DFT results

r²SCAN run on Ti8Rh3Pd (P4/mmm) finished: bulk modulus B0 = 167 GPa
r²SCAN run on Ni1 O1 Pd1 (P4/mmm) finished: DOS at the Fermi level = 0.40 per eV per atom